At the PBEsol on rescaled r2SCAN geometries level, (111) cleavage through a layer of substitutional S on Cu sites in copper (Cu) in Fm-3m (18.09 S per nm² or 1 per primitive cell of the plane, neutral cell, cut between atomic planes 2.06 Å apart) (remark: the same calculation in r2SCAN missed its lab check) shows a change in relaxed work of separation per S atom (bulk-to-surface segregation energy, negative if embrittling) of -0.76 eV and a relative shift of the relaxed separation work from the pure-crystal value of -67.5 %.